Computed values

| compound | space group | system | functional | remark | result |
|---|---|---|---|---|---|
| Ti,C-codoped wurtzite AlN with 8.33% of the cation sites occupied by Ti and 8.33% of the anion sites by C | - | zero stress, single Al$_{44}$Ti$_{4}$C$_{4}$N$_{44}$ SQS, lowest-energy unconstrained switching path found, 48 f.u. reversed | DFT (LDA) | not checked against measurements | switching barrier 84.6 meV per formula unit |
| bixbyite In$_{2}$O$_{3}$ | #206 | point defect Zn$_{\mathrm{In}}$, indium site with C2 site symmetry, charge-neutral, 1 unpaired electron, 1e20 defects per cm³ | PBEsol (partly with r2SCAN force constants) + T-matrix and Boltzmann transport | the same calculation in r2SCAN missed its lab check; leaves out scattering by the defect's spin or reorientation; the change in the bonds probably reaches beyond the atoms calculated; sensitive to a small gap between the defect's levels | reduction of the lattice thermal conductivity at 300 K 7.5 %; added thermal resistivity at 300 K 6.3 m K/kW |
| amorphous Ga-Zn oxide (Ga:Zn = 1:1) | - | O atom (bonded to 1 Ga and 3 Zn; to 4 Zn without the defect; 3.56 Å from the defect) at an O vacancy (charge +2; the missing O was bonded to 1 Ga and 2 Zn; nearest metals Zn at 1.9 Å, Ga at 2.4 Å, Zn at 2.4 Å, Ga at 2.7 Å and Zn at 2.8 Å) | DFT (r2SCAN) | such values missed their lab check; a learned potential made the glass | quadrupole coupling C_Q of ¹⁷O 3.36 MHz; field-gradient asymmetry η 0.55 |
| BH$_{3}$(ads) → BH$_{2}$(ads) + H(ads) on acetylacetonate-covered Rh(111) (1.9 ligands/nm²) | - | 1.57 nm² cell, acac: acetylacetonate | optB88-vdW//rev-vdW-DF2 | the same calculation in rev-vdW-DF2 missed its lab check on clean surfaces' barriers; the clean surface's cell may differ in width | energy of the transition state less that on the clean surface, both relative to the gas 0.11 eV |
| wurtzite GaN alloyed with Lu at 33.3% of the cation sites | - | (0001) film, -2% biaxial strain, Ga$_{32}$Lu$_{16}$N$_{48}$ SQS cell, homogeneous polarization switching via the h-BN-like structure | r2SCAN+rVV10 | not checked against measurements | switching barrier 446.8 meV per formula unit; energy of the reversed state relative to the start, with the dopants left in place 2.1 meV per formula unit; spontaneous polarization (half the charge switched along c) 121.5 μC/cm² |
| the reaction Ir(C2H4)2(acac)* → Ir(C2H4)2* + acac* on Ir(211) precovered with 2.2 Si per nm² | - | 1.82 nm² cell, acac: acetylacetonate | harmonic transition-state theory on rev-vdW-DF2 | this method missed its lab check on clean surfaces' barriers; may be too fast, as any rise to the separated fragments isn't counted | log10 of the reaction probability per collision from the gas (300 °C) 0.0 |
| an O vacancy in amorphous Ga-Zn oxide (Ga:Zn = 1:5) | - | 150-atom sample no. 6, Fermi level at the conduction band minimum, against ½O2 | DD-PBE0 | a learned potential made the glass; not checked against measurements | formation energy at the most stable site (charge +2) 3.20 eV |
| monoclinic HfO$_{2}$ | #14 | Ti$_{\mathrm{Hf}}$–Sn$_{\mathrm{Hf}}$ pair, charge +1, spin 1/2, about C1 symmetry, nucleus: O with 1 Ti at 1.89 Å and 2 Hf at 2.16 to 2.21 Å, 2.58 Å from the atom with the most spin | hybrid DFT (HSE06) | - | isotropic ¹⁷O hyperfine coupling a -16.6 MHz; axial ¹⁷O hyperfine coupling b (A∥ = a + 2b) -15.3 MHz; quadrupole coupling eQVzz/h of ¹⁷O -2.15 MHz; field-gradient asymmetry η 0.76; net spin on the atom (in its Voronoi cell) 0.091 electrons; net s spin on the atom (in its PAW sphere) 0.003 electrons |
| Zn$_{2}$SnO$_{4}$ (P$_{4122}$) containing 7.7×10²⁰ cm⁻³ substitutional Ti on Sn sites (6.25% site fraction) | - | without spin-orbit coupling, periodic arrangement of neutral dopant atoms, undoped bulk r2SCAN cell dimensions | TASK on r2SCAN geometries | not checked against measurements | band velocity relative to the undoped band's (corrected for the array's band folding, conduction band, at the level that one electron per dopant would reach) 0.84; spectral weight kept by the unfolded band (conduction band, at the level that one electron per dopant would reach) 66 %; share of the band on Ti (conduction band, at the level that one electron per dopant would reach) 25 %; share of the band on the replaced atom before doping (conduction band, at the level that one electron per dopant would reach) 1.5 % |
| zinc-blende InP | F-43m | O on P's site next to O on P's site, charge +1, spin 1/2, about Cs symmetry, nucleus: P with 4 In at 2.55 to 2.62 Å, 2.62 Å from the atom with the most spin, mean of 2 alike | hybrid DFT (HSE06) | this charge is never the stable one; the isotropic part lacks core polarization | isotropic ³¹P hyperfine coupling a 165 MHz; axial ³¹P hyperfine coupling b (A∥ = a + 2b) 37.2 MHz |
| the gas-phase dissociative electron attachment e⁻ + ZrCl3(NSi2H6) → ZrCl3⁻ + NSi2H6 | - | - | CCSD(T)//ωB97X-D3(BJ) | not checked against measurements; a ground state's spin is unsure | thermochemical threshold energy at 0 K 3.31 eV |
| 2D SnSiSeTe sheet with the SnS prototype structure, Si and Te on the upper face and Sn and Se on the lower face | - | zigzag-polarized form, at the polar phase's lattice | r2SCAN+rVV10 | not checked against measurements; the gap closes away from the polar form, so it's sensitive to the k-mesh | energy relative to the polar form 128.39 meV per 4-atom cell |
| amorphous In-Ga oxide (In:Ga = 1:5) | - | O atom (bonded to 3 Ga; 2.53 Å from the defect) at an O vacancy holding two H (charge 0; as two H on metals; the missing O was bonded to 3 Ga; nearest metals Ga at 2.0 Å, Ga at 2.1 Å, Ga at 2.5 Å, Ga at 3.4 Å and In at 3.5 Å) | DFT (r2SCAN) | not checked against measurements; a learned potential made the glass; with the core hole its sign may differ | initial-state O 1s binding-energy shift (relative to its element's mean in the defect-free film) 0.13 eV; initial-state O 1s binding-energy shift (relative to the same atom without the defect) -0.02 eV |
| amorphous phase of In-Ga-Zn-O with 1:4:1 cation stoichiometry | - | Ga atom (bonded to 4 O; 3.76 Å from the defect) at interstitial H (charge -1; as a hydroxyl; nearest metals Ga at 2.4 Å, Zn at 2.5 Å, Ga at 2.8 Å, In at 2.8 Å and Zn at 3.0 Å) | LAK on r2SCAN geometries | such values missed their lab check; a learned potential made the glass; metals trap two of the electrons, and in HSE06 such forms are almost never as stable as charge +1 | quadrupole coupling C_Q of ⁷¹Ga -17.0 MHz |
| HfSiO$_{4}$ | #141 | point defect Sr$_{\mathrm{Hf}}$ | hybrid DFT (HSE06) | the host's gap may be too narrow | transition level above valence band (0/-2) 0.89 eV; transition level below conduction band (0/-2) 6.35 eV |
| corundum (Al$_{2}$O$_{3}$) | - | point defect Ca$_{\mathrm{Al}}$, charge +1, spin 1, about C1 symmetry, nucleus: Al with 6 O at 1.80 to 2.12 Å, 2.12 Å from the atom with the most spin | DD-PBE0 on HSE06 geometries | the isotropic part lacks core polarization | isotropic ²⁷Al hyperfine coupling a -14.1 MHz; axial ²⁷Al hyperfine coupling b (A∥ = a + 2b) 0.36 MHz |
| Ga/Lu co-doped zinc-blende AlN (16.7% Ga and 16.7% Lu, as fractions of cation sites) | - | zero pressure, one Al$_{32}$Ga$_{8}$Lu$_{8}$N$_{48}$ SQS | DFT (LDA) | not checked against measurements | energy relative to the wurtzite phase 49.4 meV per formula unit |
| rutile GeO$_{2}$ | - | N$_{\mathrm{O}}$–N$_{\mathrm{O}}$ pair, charge state +2, C1 symmetry | PBEsol at r2SCAN's lattice | - | bond length N-N (at the defect) 1.232 Å |
| wurtzite GaN | - | Va$_{\mathrm{Ga}}$–Al$_{\mathrm{Ga}}$ pair, spin state with total moment 2 μB for defect charge +1 and 3 μB for defect charge 0, metastable form of the defect at charge +1 | DFT (r2SCAN) | may be a broken-symmetry spin state; the spin is unsure; this method missed its lab check | transition level above valence band (+1/0) 0.02 eV; transition level below conduction band (+1/0) 2.34 eV |
| amorphous In-Zn oxide (In:Zn = 1:1) | - | In atom (bonded to 5 O; 2.09 Å from the defect) at an O vacancy (charge +2; the missing O was bonded to 1 In and 2 Zn; nearest metals Zn at 2.0 Å, In at 2.1 Å, Zn at 2.4 Å, Zn at 3.4 Å and Zn at 3.4 Å) | HSE06 on r2SCAN geometries | such values missed their lab check, which had only other elements; a learned potential made the glass; includes a lasting rearrangement of the glass | quadrupole coupling C_Q of ¹¹⁵In -216 MHz |
| nitrogen replacing a dangling-bond silicon atom back-bonded to three silicon atoms close to the Si(001)–SiO$_{2}$ interface | - | in the silicon, 0.8 Å away from interface 2 | HISS | one site in one model; shallow levels aren't counted | stable charge with the Fermi level at the VBM of Si 0.00 e; stable charge with the Fermi level at the CBM of Si -1 e |
| ZnGaInO$_{4}$ | #10 | W$_{\mathrm{In}}$–F$_{\mathrm{O}}$ pair, ordered cation arrangement, In site coordinated by 6 O (mean bond 2.19 Å), O site coordinated by 1 Ga + 3 In (mean bond 2.15 Å), magnetization 1 μB in the +3 charge state and 2 μB in the +2 charge state | DFT (r2SCAN) | the pair isn't bound at some charges; from an extrapolated curve; such values missed their lab check | relaxation energy (charge +2, from the geometry of charge +3) 0.87 eV; Huang Rhys factor (charge +2, from the geometry of charge +3) 32 |
| 4H-SiC | #186 | Va$_{\mathrm{C}}$–Sc$_{\mathrm{Si}}$ pair, 4H polytype, charge 0, spin 1/2, on the hexagonal site of C and the quasi-cubic site of Si, about Cs symmetry, nucleus: C with 4 Si at 1.88 to 1.92 Å and 1 Sc at 2.91 Å, 1.88 Å from the atom with the most spin | r2SCAN on HSE06 geometries | in a test radical the isotropic part was over 25% off the all-electron value | isotropic ¹³C hyperfine coupling a 42.7 MHz; axial ¹³C hyperfine coupling b (A∥ = a + 2b) 6.55 MHz |
| monolayer PtS2 on a polar monolayer of α-In2Se3-type Ga2Te3 | - | 2×2 on √3×√3 cells, rotated by 30°, the polar layer strained to fit, the polar layer's dipole towards PtS2, which lies on its fourfold side | optB86b-vdW | not checked against measurements; rough, as the gap is nearly or fully closed | electrostatic potential step (vacuum above minus below) 0.394 V |
| ScAl$_{3}$ | #221 | L1₂ structure, shear on (110) along [1$\bar{1}$0], all other stresses relaxed | DFT (r2SCAN) | - | shear modulus (at small strain) 83 GPa |
| Si-I | - | Si$_{\mathrm{i}}$–Pt$_{\mathrm{Si}}$ pair, total spin moment of 1 μB in the +1 charge state and 0 μB in the 0 charge state | hybrid DFT (HSE06) | it has rearranged away from the named sites; from an extrapolated curve; such barriers missed their lab check, and real ones can be far lower | Marcus capture barrier (electron capture at charge +1) 2.49 eV; classical capture barrier from the configuration-coordinate curves (hole capture at charge 0) 0.01 eV; Marcus capture barrier (hole capture at charge 0) 0.01 eV |
| VN | #187 | vacancy-mediated palladium diffusion, substituting for N, as a complex with a vacant N site | PBEsol on r2SCAN geometries | the same calculation in r2SCAN missed its lab check; an upper bound | activation energy of diffusion at a fixed vacancy concentration 2.24 eV |
| the reaction Ti(CH3)(NH3)Cp2* → Ti(NH3)Cp2* + CH3* on N/Ti-terminated TiN(100) | - | - | harmonic transition-state theory on optB88-vdW//rev-vdW-DF2 | the same calculation in rev-vdW-DF2 missed its lab check on barriers; only an estimate, as no saddle converged | log10 of the forward rate constant in s⁻¹ (200 °C) 7.7; log10 of the forward rate constant in s⁻¹ (300 °C) 8.6; log10 of the forward rate constant in s⁻¹ (400 °C) 9.3; log10 of the backward rate constant in s⁻¹ (300 °C, per site at unit coverages) 6.3 |
| otherwise Cl-covered Ge(001)-2×1 | - | band of the antisymmetric Si-H stretch of SiH3 bonded to Ge (2 modes per cell) at the reacting site after the step SiH4(g) → SiH3* + H* (at the two atoms of one dimer (bare Ge and bare Ge)), 2.6 nm² cell | r2SCAN+rVV10 | the product may have lower forms | mean length of the stretching bonds 1.478 Å; Cartesian force constant between the bond's two atoms (along the bond) 17.4 eV/Å² |
| amorphous phase of In-Ga-Zn-O with 1:2:1 cation stoichiometry | - | O atom (bonded to 2 Ga and 2 Zn; 3.63 Å from the defect) at an O vacancy holding two H (charge 0; as two H on metals; the missing O was bonded to 2 In, 1 Ga and 1 Zn; nearest metals Zn at 2.1 Å, In at 2.2 Å, Ga at 2.3 Å, In at 2.4 Å and In at 3.3 Å) | HSE06 on r2SCAN geometries | such values missed their lab check; a learned potential made the glass | quadrupole coupling C_Q of ¹⁷O 1.86 MHz |
| an O vacancy in amorphous In-Sn oxide (In:Sn = 5:1) | - | mean over sites | HISS | a learned potential made the glass; leaves out levels buried in the valence band, so may be too shallow; some of its traps are shallow in r2SCAN, and may ionise in a larger cell | filled Kohn-Sham defect level relative to the conduction band minimum (charge 0) -1.10 eV |
| initially bare Cu(111), then modified (added Cl: 9.1 per nm²) | - | recoil ejection of CuCl from the surface, kick along the outward normal to the group CuCl as a whole with ligands that it shared with its neighbours, which has 9 Cu-Cu, 2 Cu-Cl and 2 Cl-Cu bonds to the surface and whose Cu lies 1.60 Å below the highest atom, 0.66 nm² cell at 0 K | r2SCAN+rVV10 on r2SCAN geometries | the same calculation in r2SCAN missed its lab check on differences between elements' cohesive energies | frozen-atom removal energy (to take neutral CuCl far away with every atom frozen) 4.70 eV |